Simulation summary

- GeSi2N4 [Pm], +1% biaxial strain in the (001) plane: GGA-PBE (remark: doubtful) energy relative to the unstrained cell 2.761 meV/atom